aqueous-phase process SiF3(CH3) + H3PO4 → CH4 + SiF3(OP(O)(OH)2), 1 M undissociated species in pure water, implicit solvent only
functional: DLPNO-CCSD(T)/CBS//B3LYP-D4 plus ωB97M-V/SMD solvation
remark: checked against only a few measurements
Gibbs energy of reaction at 25 °C: -62.4 kJ/mol

reaction H2O2 + Ti(OH)3(NHTi(OH)3) → Ti(OH)3(OOH) + Ti(OH)3(NH2) in aqueous solution, 1 M undissociated species in pure water, implicit solvent only
functional: r2SCAN-D4/SMD//B3LYP-D4
remark: checked against only a few measurements
Gibbs energy of reaction at 25 °C: -86.7 kJ/mol

the aqueous reaction HF + SiH2(OH)(PH2) → SiH2F(OH) + PH3, undissociated molecules at 1 mol/L in pure water, no explicit solvent
functional: PBE0-D3(BJ)/SMD//B3LYP-D4
remark: checked against only a few measurements; the continuum hydrates HF too weakly
Gibbs energy of reaction at 25 °C: -104.7 kJ/mol

reaction of HF with SiH(OH)2(SiH3) in water to give SiHF(OH)2 and SiH4, 1 M undissociated species in pure water, implicit solvent only
functional: ωB97M-V/SMD//B3LYP-D4
remark: checked against only a few measurements; the continuum hydrates HF too weakly
Gibbs energy of reaction at 25 °C: -168.2 kJ/mol
electronic energy of reaction: -161.4 kJ/mol

reaction of NH3 with Ge(OH)3(OSiH3) in water to give SiH3(OH) and Ge(OH)3(NH2), 1 M undissociated species in pure water, implicit solvent only
functional: ωB97M-V/C-PCM//B3LYP-D4
remark: checked against only a few measurements
Gibbs energy of reaction at 25 °C: 28.3 kJ/mol

reaction of NH2OH with Si2H6 in water to give SiH3(ONH2) and SiH4, 1 M undissociated species in pure water, implicit solvent only
functional: DLPNO-CCSD(T)/CBS//B3LYP-D4 plus ωB97M-V/SMD solvation
remark: checked against only a few measurements
Gibbs energy of reaction at 25 °C: -70.4 kJ/mol

reaction of S(O)2(OH)(OOH) with SiH2(SiH3)2 in water to give H2SO4 and SiH2(SiH3)(OSiH3), 1 M undissociated species in pure water, implicit solvent only
functional: ωB97M-V/SMD//B3LYP-D4
remark: checked against only a few measurements
Gibbs energy of reaction at 25 °C: -512.2 kJ/mol
electronic energy of reaction: -517.1 kJ/mol

the aqueous reaction H3PO4 + SiH2(SiH3)2 → P(O)(OH)2(OSiH2SiH3) + SiH4, undissociated molecules at 1 mol/L in pure water, no explicit solvent
functional: ωB97M-V/C-PCM//B3LYP-D4
remark: checked against only a few measurements
Gibbs energy of reaction at 25 °C: -72.8 kJ/mol

the aqueous reaction H2O + S(GeH3)(GeH2OH) → GeH2(OH)2 + SH(GeH3), undissociated molecules at 1 mol/L in pure water, no explicit solvent
functional: PBE0-D3(BJ)/SMD//B3LYP-D4
remark: checked against only a few measurements
Gibbs energy of reaction at 25 °C: 15.7 kJ/mol

reaction of H2O with Zr(OH)3(OZrF3) in water to give ZrF3(OH) and Zr(OH)4, 1 M undissociated species in pure water, implicit solvent only
functional: DLPNO-CCSD(T)/CBS//B3LYP-D4 plus ωB97M-V/SMD solvation
remark: checked against only a few measurements
Gibbs energy of reaction at 25 °C: 17.0 kJ/mol

the aqueous reaction H2O2 + GeH(GeH3)2(SiH3) → H2O + Ge(OH)(GeH3)2(SiH3), undissociated molecules at 1 mol/L in pure water, no explicit solvent
functional: LC-ωPBE-D3(BJ)/SMD//B3LYP-D4
remark: checked against only a few measurements
Gibbs energy of reaction at 25 °C: -345.7 kJ/mol

reaction HF + SiF3(OS(O)2(OH)) → SiF4 + H2SO4 in aqueous solution, 1 M undissociated species in pure water, implicit solvent only
functional: ωB97M-V/C-PCM//B3LYP-D4
remark: checked against only a few measurements
Gibbs energy of reaction at 25 °C: -57.4 kJ/mol

reaction NH3 + Ge(OH)3(OGe(OH)3) → Ge(OH)3(NH2) + Ge(OH)4 in aqueous solution, 1 M undissociated species in pure water, implicit solvent only
functional: ωB97M-V/SMD//B3LYP-D4
remark: checked against only a few measurements
Gibbs energy of reaction at 25 °C: 14.9 kJ/mol
electronic energy of reaction: 25.5 kJ/mol

reaction HF + SiF3(N(SiH3)2) → SiF4 + SiH3(NHSiH3) in aqueous solution, 1 M undissociated species in pure water, implicit solvent only
functional: DLPNO-CCSD(T)/CBS//B3LYP-D4 plus ωB97M-V/SMD solvation
remark: checked against only a few measurements; the continuum hydrates HF too weakly
Gibbs energy of reaction at 25 °C: -53.4 kJ/mol

aqueous reaction Si(NH2)3(N(CH3)2) + H3PO4 → CH3(NHCH3) + Si(NH2)3(OP(O)(OH)2), 1 M undissociated species in pure water, implicit solvent only
functional: ωB97M-V/SMD//B3LYP-D4
remark: checked against only a few measurements
Gibbs energy of reaction at 25 °C: -103.0 kJ/mol
electronic energy of reaction: -118.1 kJ/mol

HF + In(OH)2(OInF2(H2O))(H2O) = InF3(H2O) + In(OH)3(H2O) (aqueous, left to right), 1 M undissociated species in pure water, implicit solvent only
functional: LC-ωPBE-D3(BJ)/SMD//B3LYP-D4
remark: checked against only a few measurements; the continuum hydrates HF too weakly
Gibbs energy of reaction at 25 °C: 8.3 kJ/mol

reaction of H2O with SiH(SiH3)(OSiH3)2 in water to give Si(OH)(SiH3)(OSiH3)2 and H2, 1 M undissociated species in pure water, implicit solvent only
functional: PBE0-D3(BJ)/SMD//B3LYP-D4
remark: checked against only a few measurements
Gibbs energy of reaction at 25 °C: -83.7 kJ/mol

reaction of NH2OH with SiH2(SiH3)2 in water to give SiH2(ONH2)(SiH3) and SiH4, 1 M undissociated species in pure water, implicit solvent only
functional: LC-ωPBE-D3(BJ)/SMD//B3LYP-D4
remark: checked against only a few measurements
Gibbs energy of reaction at 25 °C: -48.2 kJ/mol

H3PO4 + Si(OH)3(OP(O)(OH)2) → P(O)(OH)2(OP(O)(OH)2) + Si(OH)4 (in aqueous solution), 1 M undissociated species in pure water, implicit solvent only
functional: ωB97M-V/SMD//B3LYP-D4
remark: checked against only a few measurements
Gibbs energy of reaction at 25 °C: 20.3 kJ/mol
electronic energy of reaction: 22.9 kJ/mol

the aqueous reaction H2O + SnH3(GeH3) → GeH3(OH) + SnH4, undissociated molecules at 1 mol/L in pure water, no explicit solvent
functional: ωB97M-V/C-PCM//B3LYP-D4
remark: checked against only a few measurements
Gibbs energy of reaction at 25 °C: 17.3 kJ/mol

reaction of NH2OH with GeH2(SiH3)2 in water to give GeH2(ONH2)(SiH3) and SiH4, 1 M undissociated species in pure water, implicit solvent only
functional: PBE0-D3(BJ)/SMD//B3LYP-D4
remark: checked against only a few measurements
Gibbs energy of reaction at 25 °C: 20.2 kJ/mol

reaction of H2O2 with SiH(OH)2(GeH3) in water to give H2O and Si(OH)3(GeH3), 1 M undissociated species in pure water, implicit solvent only
functional: DLPNO-CCSD(T)/CBS//B3LYP-D4 plus ωB97M-V/SMD solvation
remark: checked against only a few measurements
Gibbs energy of reaction at 25 °C: -459.3 kJ/mol

the aqueous reaction H2O + Sn(OH)3(OIn(OH)2(H2O)) → In(OH)3(H2O) + Sn(OH)4, undissociated molecules at 1 mol/L in pure water, no explicit solvent
functional: ωB97M-V/C-PCM//B3LYP-D4
remark: checked against only a few measurements
Gibbs energy of reaction at 25 °C: 3.3 kJ/mol

reaction of H3PO4 with Si(OH)3(OBF2) in water to give P(O)(OH)2(OBF2) and Si(OH)4, 1 M undissociated species in pure water, implicit solvent only
functional: r2SCAN-D4/SMD//B3LYP-D4
remark: checked against only a few measurements
Gibbs energy of reaction at 25 °C: 18.2 kJ/mol